First-principles data

Calculations on the manganese titanium telluride MnTiTe$_2$ in P$\bar{3}$m1 with r2SCAN+rVV10 yield an E$_{form}$ of -0.67 eV atom⁻¹.
Calculations on the calcium nickel nitride CaNiN$_2$ in Pm with r2SCAN yield a highest magnetic moment on any atom of 0.39 μB, a μ$_{0M}$ of 0.00 T, an abs(P(E$_F$)) of 0.00 % and a magnetic energy difference ΔE = E$_{other}$ − E$_{FM}$ (lowest-energy other order) of -16 meV per magnetic atom.
With G0W0@r2SCAN (with r2SCAN's spin-orbit coupling added), we obtain for Sr$_4$GeTe$_2$ in I$\bar{4}$2d a computed lowest direct G₀W₀ quasiparticle gap including SOC of 1.74 eV and a computed G0W0+SOC direct–fundamental gap difference of 0.02 eV.
With r2SCAN, we obtain for Hf$_3$CN in R3m an E$_{form}$ of -1.26 eV atom⁻¹.
Calculations on V$_2$SiO$_6$ in P4$_2$/mnm with r2SCAN+U yield a volume of 9.1 Å³ per atom.
Calculations on Y4As2Se3 in C2/m with r2SCAN+rVV10 yield a ρ$_{calc}$ of 5.10 g/cc, a formation energy with respect to competing phases of 15 meV/atom and an atomisation energy per atom of 5.53 eV atom⁻¹.
With r2SCAN+rVV10, we obtain for GeSbAsSe5 in P21 a volume of 26.8 Å³ per atom.
With r2SCAN+rVV10, we obtain for the iridium tungsten oxide Ir$_2$WO$_7$ in Pmmm an E$_{form}$ of -1.19 eV atom⁻¹.
Calculations on the (02$\bar{2}$1) face of rubidium manganese chloride Rb$_4$MnCl$_6$ in R$\bar{3}$c with r2SCAN+U+rVV10 yield a surface energy per unit area of 0.30 J m-2.
Calculations on HfTeSe$_4$ in Cmc2$_1$ with r2SCAN+rVV10 yield a ρ$_{calc}$ of 6.21 g/cc and an atomisation energy per atom of 4.09 eV atom⁻¹.
Calculations on the titanium vanadium oxide TiV$_2$O$_4$ in Fmm2 with r2SCAN+U yield an E$_{form}$ of -2.60 eV atom⁻¹.
Calculations on the strontium hafnium oxide Sr$_3$HfO$_5$ in P$\bar{1}$ with r2SCAN yield a computed E$_g$ (direct) of 3.92 eV.
Calculations on the nickel indium oxide NiInO$_3$ in P2$_1$/c with HSE06 yield a volume of 10.1 Å³ per atom.
Calculations on intermetallic WReCo$_2$ in Amm2 with r2SCAN yield a shear modulus of 71 GPa and a modulus of elasticity of 195 GPa.
With r2SCAN+rVV10, we obtain for MnSnS2 in Pnma a volume of 23.2 Å³ per atom.
Calculations on the aluminum tantalum nitride AlTa$_3$N$_6$ in Pnma with r2SCAN yield a volume of 11.6 Å³ per atom.